DFT results

C4H12AgNS5 [Cc] was studied in r²SCAN+rVV10, where its field gradient Vzz (Ag) equals 6.99 ×10²¹ V/m², its field gradient's asymmetry (Ag) equals 0.20, its field gradient Vzz (N) equals -0.23 ×10²¹ V/m², its field gradient's asymmetry (N) equals 0.78, its quadrupole coupling size (N) equals 0.112 MHz and its highest NQR line (N) equals 0.105 MHz.